DFT results

Calculations on Ti_Nb in Nb2Pd [Fmmm, #69] (1 in every 18 substituted) with r2SCAN+SOC (remark: doubtful: it includes the strain energy of another functional's geometry) yield a substitution energy E_sub of -0.08 eV.
With r2SCAN+rVV10, we obtain for Ag substituting for Mg in MgCdZnO3 [C2/m] (1 in 6) (remark: doubtful: it includes the strain energy of another functional's geometry) a substitution energy E_sub of 6.04 eV.
With PBEsol, we obtain for Si_As (site 2 of 3) in Ga2AlAs3 [C2, #5] (1 in every 24 substituted) (remark: doubtful) a substitution energy E_sub of 1.42 eV.
Calculations on Fe substituting for Au in Nb3Au2 [I4/mmm] (1 in 10) with r2SCAN (remark: doubtful) yield a substitution energy E_sub of 1.02 eV.
With PBEsol, we obtain for H_O (next to 1 Mo) in copper molybdate-III [P-1, #2] (1 in every 16 substituted) (remark: not the ground state) a substitution energy E_sub of 2.10 eV.
Calculations on Pb_Ag in CaYAgCu [F-43m, #216] (1 in every 8 substituted) with SG4 (remark: doubtful) yield a substitution energy E_sub of -0.73 eV.
Calculations on Se_S (next to 1 Cd and 3 Mo) in Chevrel-type Mo6CdS8 (1 in every 16 substituted) with r2SCAN yield a substitution energy E_sub of 0.57 eV.
Calculations on Ca_Cd in cadmium germanium phosphide chalcopyrite (1 in every 8 substituted) with LDA (remark: doubtful: it includes the strain energy of another functional's geometry) yield a substitution energy E_sub of -0.96 eV.